Calculated properties

formula & space group & case & theory & length of the most stretched Al–As bond at 38.5% shear strain [Å] & length of the most stretched Al–As bond at 42% shear strain [Å] & length of the most stretched Al–As bond at 45.5% shear strain [Å] & length of the most stretched Al–As bond at 49% shear strain [Å] & length of the most stretched Al–As bond at 52.5% shear strain [Å] \\
\hline
AlAs & F-43m & in shear on (110) along [1-10], other stresses relaxed & r²SCAN & 2.498 & 2.503 & 2.509 & 2.514 & 2.519 \\